Computed values

TiVC (Pnma) by DFT (r2SCAN) => interband ε2 at 3 eV 17, interband ε2 at 5 eV 11
CoAl5 (Pmma) by DFT (r2SCAN) => interband ε2 at 0.5 eV 53, interband ε2 at 0.75 eV 56, interband ε2 at 1 eV 59, interband ε2 at 1.25 eV 40, interband ε2 at 1.5 eV 36, interband ε2 at 2 eV 31
Pu2N2Te (I4/mmm) by DFT (r2SCAN) => interband ε2 at 3 eV 7.5, interband ε2 at 5 eV 7.4
Mg3ZrAg4 (P4/mmm) by DFT (r2SCAN) => interband ε2 at 0.5 eV 101, interband ε2 at 0.75 eV 47, interband ε2 at 1 eV 24, interband ε2 at 1.25 eV 13, interband ε2 at 1.5 eV 8.6, interband ε2 at 2 eV 11